DFT results

## an SnS-type monolayer of PbSnSSe (Sn and S above, Pb and Se below), in a form with no polar shift, on its own relaxed lattice
GGA-PBEsol results
remark: not checked against measurements
total-energy difference E − E(polar): 27.11 meV per 4-atom cell

## SnS-type Si₂SSe monolayer, SiS side up and SiSe side down, in a form with the cell's two metals shifted opposite ways, on the polar form's lattice
r2SCAN+rVV10 results
remark: not checked against measurements; the gap closes away from the polar form, so it's sensitive to the k-mesh; the gap closes, so it's sensitive to the k-mesh
total-energy difference E − E(polar): 334.83 meV per 4-atom cell

## SnS-type SiGeSeTe monolayer with Si and Te on top and Ge and Se on the bottom, polar distortion along the in-plane diagonal, lattice fully optimized
LDA results
remark: not checked against measurements; the gap closes, so it's sensitive to the k-mesh
total-energy difference E − E(polar): 7.26 meV per 4-atom cell